Computed values

* ordered Ga0.4Al0.6N (I4/mmm), +3.6% shear strain between [110] and [001]: DFT-PBEsol lowest zone-center optical phonon frequency (negative if imaginary) 136.2 cm⁻¹, Tr(κL)/3 at 300 K 21.32 W/(m·K), phonon thermal conductivity κph in the plane normal to c at 300 K 23.55 W/(m·K), mean phonon thermal conductivity κph at 300 K, excluding phonon-isotope scattering 21.44 W/(m·K)
* LaZrN2I (P2_1/m), at 2 GPa: DFT-PBEsol lowest zone-center optical phonon frequency (negative if imaginary) 52.31 cm⁻¹
* manganese cobalt germanide (Mn2CoGe) (F-43m), -2% biaxial strain in the (001) plane: DFT-PBEsol lowest zone-center optical phonon frequency (negative if imaginary) 212.6 cm⁻¹
* ZrZnGa2 (P4/mmm), at 1.5 GPa: DFT-PBEsol lowest zone-center optical phonon frequency (negative if imaginary) 125.8 cm⁻¹
* magnesium zinc phosphide (MgZn2P2) (P-3m1): DFT-PBEsol lowest zone-center optical phonon frequency (negative if imaginary) 97.20 cm⁻¹
* silver mercury gallium sulfide (AgHg2GaS4) (I-42m), -1% biaxial strain in the (001) plane: DFT-HSE06 lowest zone-center optical phonon frequency (negative if imaginary) 31.22 cm⁻¹
* silver bismuth telluride (Ag3BiTe4) (C2/m): MACE-MPA-0 (machine-learned potential) lowest zone-center optical phonon frequency (negative if imaginary) 25.15 cm⁻¹
* ZrW2S5Se (Cm), at 3 GPa: GFN1-xTB (tight binding) (remark: doubtful: it relaxed to a cell whose proportions differ from the given one's by over 8%) lowest zone-center optical phonon frequency (negative if imaginary) 65.64 cm⁻¹
* Mg2ZnO3 (P3m1), at 6 GPa: DFT-PBEsol lowest zone-center optical phonon frequency (negative if imaginary) 71.41 cm⁻¹, Tr(κL)/3 at 300 K 29.67 W/(m·K), phonon thermal conductivity κph in the plane normal to c at 300 K 36.62 W/(m·K), lattice thermal conductivity parallel to c (300 K) 15.77 W/(m·K), mean phonon thermal conductivity κph at 300 K, excluding phonon-isotope scattering 31.89 W/(m·K)
* vanadium nitride (V6N) (P-31m): DFT-HSE06 lowest zone-center optical phonon frequency (negative if imaginary) -224.7 cm⁻¹
* Zn2SiGeSe6 (R3), +1.5% uniaxial strain along [0001]: DFT (LDA) lowest zone-center optical phonon frequency (negative if imaginary) 56.30 cm⁻¹
* beryllium zinc telluride (BeZn3Te4) (P-4m2), +2.4% biaxial strain in the (100) plane, other dimensions held: DFT-PBEsol lowest zone-center optical phonon frequency (negative if imaginary) 49.86 cm⁻¹, ε∞ (isotropic average) 8.717, directionally averaged long-wavelength refractive index 2.952
* Hg3S2Se (Imm2), on the lattice of Cd3S2Se: DFT-PBEsol lowest zone-center optical phonon frequency (negative if imaginary) 18.98 cm⁻¹
* C40 CrSi2 (P6222), -3% biaxial strain in the (0001) plane: BLYP lowest zone-center optical phonon frequency (negative if imaginary) 206.2 cm⁻¹
* titanium nickel germanide (TiNiGe) (P-6m2), on the lattice of TiIrGe: DFT-PBEsol lowest zone-center optical phonon frequency (negative if imaginary) 119.8 cm⁻¹
* Cd2Sc3InO8 (R-3m), -2.4% biaxial strain in the (0001) plane: r²SCAN+D3(BJ) lowest zone-center optical phonon frequency (negative if imaginary) 102.9 cm⁻¹, ε∞ (isotropic average) 4.191, directionally averaged long-wavelength refractive index 2.047, double refraction (ne − no) 0.049
* Rb2MgSiS4 (I-42m): DFT-r2SCAN lowest zone-center optical phonon frequency (negative if imaginary) 54.22 cm⁻¹
* PbCd4SeTe4 (I4/mmm), on the lattice of PbSn4SeTe4: PET-MAD-S 1.6 (machine-learned potential) lowest zone-center optical phonon frequency (negative if imaginary) -42.63 cm⁻¹
* zirconium niobium gallium nitride (Zr3NbGa2N2) (P3m1): DFT-PBEsol lowest zone-center optical phonon frequency (negative if imaginary) 75.67 cm⁻¹
* tungsten rhenium sulfide (WReS4) (P-6m2): rVV10 lowest zone-center optical phonon frequency (negative if imaginary) 25.63 cm⁻¹
* titanium nickel phosphide (TiNiP) (P-6m2): PET-OMat-S (machine-learned potential) lowest zone-center optical phonon frequency (negative if imaginary) 137.7 cm⁻¹
* Al5Ge3 (P1), on the lattice of Si5Ge3: DFT-PBEsol lowest zone-center optical phonon frequency (negative if imaginary) 15.89 cm⁻¹
* ScGe2GaSeS4 (Cm): MACE-MPA-0 (machine-learned potential) lowest zone-center optical phonon frequency (negative if imaginary) -111.2 cm⁻¹
* monoclinic Ba2BiTaO6, +1% uniaxial strain along [001]: DFT-r2SCAN lowest zone-center optical phonon frequency (negative if imaginary) 55.78 cm⁻¹, ε∞ (isotropic average) 5.147, directionally averaged long-wavelength refractive index 2.269
* intermetallic WPt2Cu (P4/mmm), -0.75% biaxial strain in the (100) plane: EAM (force field) lowest zone-center optical phonon frequency (negative if imaginary) 72.07 cm⁻¹
* ordered InP0.6Sb0.4 (Imm2): DFT-PBEsol lowest zone-center optical phonon frequency (negative if imaginary) 32.97 cm⁻¹, Tr(κL)/3 at 300 K 9.601 W/(m·K), mean phonon thermal conductivity κph at 300 K, excluding phonon-isotope scattering 9.627 W/(m·K)
* AuIn2 (Fm-3m): MACE-MPA-0 (machine-learned potential) lowest zone-center optical phonon frequency (negative if imaginary) 105.3 cm⁻¹
* copper nickel oxide (CuNiO2) (C2/m): DFT-PBEsol lowest zone-center optical phonon frequency (negative if imaginary) 125.2 cm⁻¹
* Hg2Cd3SSe4 (Imm2): DFT-r2SCAN lowest zone-center optical phonon frequency (negative if imaginary) 17.11 cm⁻¹
* intermetallic MgAl (P4/mmm): DFT-HSE06 lowest zone-center optical phonon frequency (negative if imaginary) 208.5 cm⁻¹
* ordered Sn0.25Ge0.625Si0.125 (P3m1), +3% uniaxial strain along [0001]: DFT-PBEsol lowest zone-center optical phonon frequency (negative if imaginary) 41.19 cm⁻¹
* Pb4CdS3Se2 (I4mm): DFT-PBEsol (remark: doubtful: differences from other cells or methods may come from unequal k-meshes, smearings or other settings) lowest zone-center optical phonon frequency (negative if imaginary) 10.38 cm⁻¹